With PBEsol, we obtain for CrMnSi2 in Pmn2_1 a total magnetic moment per atom of 0.25 μ_B/atom.